Simulation summary

Crystal; System; Theory; Remark; Result
bare amorphous HfO2; "S atom (in SH; bonded to H, and to Hf of the surface; accepting an H bond from O) of reacted H2S (split into SH (on Hf) and H (on O)), coverage 0.84 per nm²"; r2SCAN+rVV10; "one small patch, and a learned potential made the glass; other products may be lower"; "length of the S–H bond 1.34 Å; S–Hf bond length to the surface 2.48 Å; H-to-acceptor distance in the hydrogen bond received from oxygen 2.64 Å; height above the topmost non-hydrogen atom of the adsorbate-free surface 0.6 Å"
amorphous form of InGaZnO4; "O atom (neighbours Ga at 1.84 Å (which has 4 O), Zn at 2.02 Å (4 O), In at 2.11 Å (5 O); 3.22 Å from the defect) at an O vacancy (charge +2; the missing O was bonded to 4 Zn; nearest metals Zn at 2.3 Å, Zn at 2.4 Å, Zn at 2.4 Å, Zn at 3.3 Å and Zn at 3.4 Å), broadened by 1 eV, energy scale aligned to the experimental peak of ZnO"; r2SCAN with a full core hole; "not checked against measurements; a learned potential made the glass"; "O K-edge absorption intensity at the top of peak 1 of 3 (as a cross section) 1.53 Mb; O K-edge absorption cross section at the 2nd of 3 peaks 0.54 Mb; O K-edge XAS peak height (absolute cross section, 3rd of 3 peaks) 0.57 Mb"